Computed values

CsTlCu2I4 (space group I222) was studied in r²SCAN+rVV10, where its Cu–I nearest-neighbor distance equals 2.43 angstrom, its Tl–I nearest-neighbor distance equals 3.47 angstrom and its Cs–I nearest-neighbor distance equals 3.72 angstrom.
SnTiY (space group P4/nmm) was studied in r2SCAN meta-GGA, where its Ti–Sn nearest-neighbor distance equals 2.91 angstrom and its Y–Sn nearest-neighbor distance equals 3.11 angstrom.